W8Cr3Fe3N16 (R-3m, rhombohedral) was studied in r2SCAN, where its energy of formation equals -0.57 eV/atom.

Within r2SCAN, GaInNb6 (Pm-3, cubic) is found to have an energy of formation of -0.13 eV/atom.